First-principles data

crystal & space group & system & functional & remark & log10 of the vacancy-to-host-atom ratio at which half of the boron is trapped at 100 °C & log10 of the vacancy-to-host-atom ratio at which half of the boron is trapped at 400 °C & log10 of the vacancy-to-host-atom ratio at which half of the boron is trapped at 800 °C \\
\hline
Ni & Fm-3m & B trapped at a vacancy, ferromagnetic & RPBE & not checked against measurements & -11.9 & -7.4 & -5.4 \\
niobium metal (Nb) & #229 & one boron atom captured by a single vacancy & PBEsol on rescaled r2SCAN geometries & not checked against measurements & -24.8 & -14.6 & -9.9 \\
Ru$_2$Al$_3$ & #139 & B bound to the Ru vacancy & PBEsol on rescaled r2SCAN geometries & not checked against measurements & -17.5 & -10.0 & -6.5 \\